Simulation summary

tetragonal Nb2Co2Zn (space group P4/mbm); r2SCAN; mean Bader effective charge QB of Nb: 1.05 e; mean Bader effective charge QB of Co: -0.96 e; mean Bader effective charge QB of Zn: -0.17 e
tetragonal Mg4Rh5In (space group P4/mmm); r2SCAN; density of states at the Fermi level: 0.41 per eV per atom
tetragonal MgZr2Cu2 (space group P4/mbm); r2SCAN; σ_abs/V for a small spherical nanoparticle in water at λ = 400–700 nm: 17 μm²/μm³; σ_abs/V for a small spherical nanoparticle in water at λ = 700–1350 nm: 5.1 μm²/μm³
Li3NdPm2Te6 (space group C2/m); r²SCAN+rVV10 shifted to the HSE06 gap (remark: 4f levels left out); calculated onset energy in excess of the band gap Eg: 1.23 eV; direct absorption onset at α = 10 μm⁻¹: 2.62 eV; α at 589 nm (direct transitions only): 0.00 per μm; ideal solar cell efficiency for a 0.5 μm thick absorber with direct absorption only: 5.0 %
triclinic InGeTaS5 (space group P-1); r2SCAN; effective mass of holes at 10° to the b-axis: 0.86 m_e; hole mass 19° off the a-axis: 1.2 m_e; effective hole mass along a direction tilted 18° from the normal to the a–b plane: 2.6 m_e
rhombohedral Sr2Ca(AsO4)2 (space group R-3m); r2SCAN; ab-plane hole mass: 5.4 m_e; effective mass of holes in the c direction: 2.1 m_e
hexagonal Zr4AuC3 (space group P63/mmc); r2SCAN; average interband ε₂ between 800 and 2500 nm: 32
trigonal Ag2FeInO4 (space group P-3m1); r²SCAN+U; mean Bader effective charge QB of Ag: 0.52 e; mean Bader effective charge QB of Fe: 1.92 e; mean Bader effective charge QB of In: 1.95 e; mean Bader effective charge QB of O: -1.23 e
monoclinic Y3Pt2Ge4 (space group C2/m); r2SCAN; 44 component of the elastic stiffness tensor in Voigt notation: 51.8 GPa; 55 component of the elastic stiffness tensor in Voigt notation: 67.4 GPa; 66 component of the elastic stiffness tensor in Voigt notation: 48.1 GPa; 15 component of the elastic stiffness tensor in Voigt notation: -28.3 GPa; 25 component of the elastic stiffness tensor in Voigt notation: -24.4 GPa; 35 component of the elastic stiffness tensor in Voigt notation: -29.6 GPa
monoclinic Sc5In (space group Cm); r2SCAN; total magnetic moment per atom: 0.00 μB per atom
tetragonal Ni2Ge (space group P4/nmm); r2SCAN; colour parameter L*: 81; redness (a*): -3; colour coordinate b*: 10; CIELAB chroma C*: 10
La4CoZn (space group P-1); r2SCAN; shortest La–Co distance: 2.71 Å; shortest La–Zn distance: 3.09 Å